At the EAM (force field) level, Co2Cu4Al (space group C2/m) (-3% biaxial strain in the (001) plane) (remark: doubtful: it relaxed to a cell whose proportions differ from the given one's by over 8%) shows an average volume per atom of 12 Å3/atom.